Calculated properties

RaTcF6 (#166) was studied in r2SCAN, where its energy above hull equals 0.0 meV/atom, its cohesive energy equals 4.75 eV/atom, its density equals 5.68 g/cm³ and its formation energy with spin-orbit coupling equals -3.118 eV/atom.

Sc4O5 (#87) was studied in r2SCAN, where its elastic constant (C11) equals 320 GPa, its elastic constant (C12) equals 83.5 GPa, its elastic constant (C13) equals 91.6 GPa, its elastic constant (C33) equals 366 GPa, its elastic constant (C44) equals 86.7 GPa and its elastic constant (C66) equals 109 GPa.

Sr2Pd4CuP3 (#115) was studied in r2SCAN (remark: metallic, and in good metals electrons carry most of the heat), where its bulk over shear modulus equals 3.29, its longitudinal sound speed equals 4.65 km/s, its transverse sound speed equals 2.16 km/s, its mean sound speed equals 2.44 km/s, its Debye temperature equals 277 K and its minimum lattice thermal conductivity equals 0.73 W/(m K).

Within r2SCAN, Sr3Zn4Sn2 (#12) is found to have a permittivity at 633 nm (ε1) of -5.5 and a permittivity at 633 nm (ε2) of 16.